| Compound | Case | Theory | Remark | Static sublimation energy (no vibrations) [kJ/mol] | Sublimation enthalpy at 298 K (estimated as the static energy minus 2RT) [kJ/mol] | D4 dispersion part of the static sublimation energy [kJ/mol] |
|---|---|---|---|---|---|---|
| solid Hf(C11H19O4)2(NEt2)2 (C11H19O4 has SMILES CC(C)(C)OC(=O)C=C([O-])OC(C)(C)C) | molecular crystal, space group P-1, 4 formula units per primitive cell, an ordered model of a disordered crystal | r2SCAN-D4//rev-vdW-DF2 | the same calculation in rev-vdW-DF2 missed its lab check on differences between like compounds | 148.8 | 143.8 | 103.4 |